According to r2SCAN+rVV10, NH3/a-SiO2 (2.1 OSiMe3 nm⁻², 2.1 OH nm⁻²) (molecularly adsorbed at 0.69 per nm²) (remark: not checked against measurements; distant slab atoms move, so it may depend on the cell's size; one small patch, and a learned potential made the glass; the surface is metastable, as it has a lower form) has an adsorption energy (negative if bound) of -0.69 eV. According to ωB97M-V//r2SCAN+rVV10, SiBr4 adsorbed on fluorinated monoclinic HfO2(-111), with 18.3 F per nm² (coverage 0.76 per nm², intact) (remark: not checked against measurements; the surface is metastable, as it has a lower form) has an adsorption energy (negative if bound) of -0.57 eV. According to rev-vdW-DF2//r2SCAN+rVV10, MeSH adsorbed on hydroxylated α-Al2O3(0001), with 15.3 bridging OH per nm² (coverage 0.73 per nm², intact) (remark: not checked against measurements) has an adsorption energy (negative if bound) of -0.45 eV. According to HSE06-D3//r2SCAN+rVV10, SiMe3(NMe2) adsorbed on Si(110), with one H on each top Si atom (molecularly adsorbed at 0.80 per nm²) (remark: not checked against measurements) has an adsorption energy (negative if bound) of -0.53 eV. According to RPA+rSE@PBEsol//r2SCAN+rVV10, AlCl3 on a β-Si3N4(10-10) substrate with NH2 and NH areal densities of 4.5 and 4.5 nm⁻², respectively (molecularly adsorbed at 0.76 per nm²) (remark: not checked against measurements; counts from the monomer, though the vapour can be largely dimers) has an adsorption energy (negative if bound) of -2.57 eV. According to HSE06-D3//r2SCAN+rVV10, MoO2Cl2 on Ge(100)(2×1) with a single OH and a single H on each dimer, the OH groups aligned on one side of the row (molecularly adsorbed at 0.78 per nm²) (remark: not checked against measurements) has an adsorption energy (negative if bound) of -1.27 eV. According to r2SCAN+rVV10//rev-vdW-DF2, CHCCHCHCCH adsorbed on Mo(111) (remark: the same calculation in rev-vdW-DF2 missed its lab check) has an adsorption energy E_ads (negative = bound) of -7.89 eV and a ΔE_f [CH4(g)/H2(g) reference] of 4.71 eV.